WCo [No. 194], (10-10) facet, 4.1 Å film
functional: HSE06
DOS within ~0.2 eV of E_F: 0.726 states/eV per atom

Ag4In [No. 166]
functional: LDA
remark: doubtful
DOS within ~0.2 eV of E_F: 0.316 states/eV per atom

Hf4AlC2Te [No. 187]
functional: optB88-vdW
DOS within ~0.2 eV of E_F: 0.207 states/eV per atom

Sr2Cu [No. 12], (010) facet, 8.6 Å film
functional: r2SCAN
DOS within ~0.2 eV of E_F: 0.931 states/eV per atom